First-principles data

compound; space group; system; theory; mode frequency (harmonic) [1/cm]; harmonic LVM frequency ω after D-for-H substitution at the defect [1/cm]
monoclinic HfO2; P21/c; Sn on Hf's site next to interstitial H, charge -1, C1 symmetry, local vibrational mode: the 2nd highest of 3; r²SCAN; 1366; 985